Calculated properties

With vdW-DF-cx, we obtain for CdZn2Se3 in P3m1, No. 156 a calculated Eg of 0.87 eV. Calculations on In2GaAlO6 in R3, No. 146 with DFT (PBEsol) yield a lowest q = 0 optical phonon frequency ν_opt (minus sign if imaginary) of 138.1 cm-1, a ⟨ε∞⟩ of 4.431, a long-wavelength refractive index n∞ averaged over polarisation directions of 2.105 and a double refraction (ne − no) of -0.007. Calculations on B2 RuAl in Pm-3m, No. 221 (ε_biax = +1% in the (111) plane) with rev-vdW-DF2 yield a lowest q = 0 optical phonon frequency ν_opt (minus sign if imaginary) of 290.2 cm-1. With DFT (PBE), we obtain for MgLa2O4 in I4/mmm, No. 139 (under uniaxial strain of +1.6% in the [110] direction) a V/N of 14.0 Å3/atom.